Simulation summary

| formula | symmetry | system | measured | method | remark | surface energy σ [J m-2] |
|---|---|---|---|---|---|---|
| Al4Ti8CN3 | P-3m1 | (10-12) slab | - | r2SCAN meta-GGA | - | 2.1 |
| Co4Sc3Cr2V3O16 | P21 | (001) surface | - | r2SCAN meta-GGA | - | 1.3 |
| SrLaNiTaO6 | Pc | (11-2) surface | - | r²SCAN+U | - | 1.4 |
| V7Te10 | P-1 | (100) surface | - | r²SCAN+rVV10 | - | 0.6 |
| AgPd2Zr6 | I4/mmm | (001) slab | - | r2SCAN meta-GGA | - | 1.4 |
| Al3Zn3O8 | R-3m | (01-12) slab | - | r2SCAN meta-GGA | - | 1.3 |
| Zr3Si2C2 | P63/mmc | (10-10) slab | - | r2SCAN meta-GGA | - | 1.5 |
| Mo4CuLa2KO16 | P1 | (10-1) slab | - | r2SCAN meta-GGA | perhaps lowered by a distortion | 0.6 |
| Pb2GaHf4NaN2 | P63/mmc | (0001) slab | - | r2SCAN meta-GGA | - | 0.4 |
| Ir2Nd2O7 | Cmc21 | (111) slab | - | r2SCAN meta-GGA | perhaps lowered by a distortion | 1.0 |
| Rh12GaSb11Se12 | P3 | (10-12) slab | - | r²SCAN+rVV10 | - | 1.4 |
| TiO2(B) | - | (001) slab | TiO2 (rutile, P42/mnm): mean surface energy = 2.2 J/m² (surface enthalpy) | r2SCAN meta-GGA | - | 0.6 |
| CaHfGe2Se6 | R3 | (0001) surface | - | r²SCAN+rVV10 | - | 0.1 |
| wurtzite AlAs | P63mc | (11-20) surface | - | r2SCAN meta-GGA | - | 0.8 |
| BeZn3Te4 | P-43m | (110) slab | - | r2SCAN meta-GGA | - | 0.3 |
| WSi | P4/mmm | (001) slab | - | r2SCAN meta-GGA | - | 2.4 |
| Al3GaAu2 | Pn-3m | (110) slab | - | r2SCAN meta-GGA | - | 1.2 |
| Sn5AlCd5GdSb3As9 | P1 | (100) slab | - | r2SCAN meta-GGA | perhaps lowered by a distortion | 0.6 |
| Fe2VGa | Fm-3m | (110) surface | - | r²SCAN+rVV10 | - | 2.5 |
| Sc2CoAl3 | P63/mmc | (21-30) surface | - | r2SCAN meta-GGA | - | 1.6 |
| Al2Ir4Ta3Sb3 | Fmm2 | (011) slab | - | r²SCAN+rVV10 | may be polar | 2.1 |
| Ga2Ir | Fm-3m | (111) slab | - | r2SCAN meta-GGA | - | 1.0 |
| HfTh2Sc15Ca6O32 | Pm | (201) slab | - | r2SCAN meta-GGA | - | 1.2 |
| K3Zn2(OH)2F5 | C2 | (001) surface | - | r2SCAN meta-GGA | - | 0.3 |
| LiBiO4H2 | P21/c | (100) slab | - | r²SCAN+D4 | - | 0.6 |
| W35C37 | Cm | (20-1) surface | - | r2SCAN meta-GGA | - | 3.7 |
| Li3VO4 | I-42m | (101) surface | - | r²SCAN+rVV10 | - | 0.9 |
| InHgK3TeS3 | P21/c | (10-1) slab | - | r2SCAN meta-GGA | - | 0.2 |
| Mo8AuRb8Sb7O48 | C2 | (111) slab | - | r2SCAN meta-GGA | may be polar | 0.8 |
| NaCu3Ga2Nb2O12 | Pn-3 | (210) surface | - | r2SCAN meta-GGA | - | 1.2 |
| CsCl-type InPd | - | (110) slab | - | DFT-LDA | - | 1.0 |
| Ga3Ti | Pm-3m | (111) slab | - | r2SCAN meta-GGA | - | 0.4 |